Computed values

## Hf3Zr2S5Se5 (Cm)
sX-LDA results
computed VBM–CBM gap: 0.94 eV

## hexagonal pentaniobium trisilicide
r2SCAN+SOC results
N(E) within ~0.4 eV of E_F: 0.651 states/eV per atom

## In3MgSr (I-4m2), substitutional Ag impurity at the In site (5-fold site), sublattice concentration 1/15
vdW-DF-C09 results
N(E) within ~0.4 eV of E_F: 0.329 states/eV per atom

## LaIrSn3, (100) film, about 10 Å thick (on the ordered crystal's own axes)
r²SCAN results
N(E) within ~0.2 eV of E_F: 0.432 states/eV per atom